formula; space group; case; functional; remark; result
SiGe; P-6m2; -; GLLB-SC; -; directionally averaged hole effective mass (harmonic mean) 0.200 m_e
Sn3Ge3Si2; R3m; -; PET-OMat-S (machine-learned potential); -; volume 27 Å³/atom
In-Zn compound In5Zn; Pmma; -; MACE-MPA-0 (machine-learned potential); -; ΔE_f 0.0 eV atom⁻¹
B2Al5P7; R3m; -; PET-OMAD-S (machine-learned potential); -; "elastic tensor component C44 44.67 GPa; Hill-averaged Poisson ratio 0.278; calculated Vickers hardness (empirical relation) 7.483 GPa; polycrystalline longitudinal sound velocity 8.055 km/s; polycrystalline shear wave velocity 4.470 km/s; Debye temperature derived from elastic moduli 567.1 K"
V-Co-Ni compound V2CoNi3; P4/mmm; -; DFT (PBEsol); -; net spin moment 0.4 μ_B/atom
tin germanide (SnGe); P6_3mc; -; PET-OMAD-S (machine-learned potential); -; volume 29 Å³/atom
Ag-In-Sn compound Ag3InSn2; P6/mmm; -; HSE06 hybrid DFT; doubtful: it includes the strain energy of another functional's geometry; ΔE_f 0.1 eV atom⁻¹
TaMo3Se6Te2; Cm; uniaxially strained by +2% along [100]; rVV10; -; "electronic DOS in a window of about ±0.4 eV centered on the Fermi energy 0.425 states/eV per atom; elastic strain energy 1.178 meV atom⁻¹; uniaxial stress σ (positive in tension) 0.754 GPa"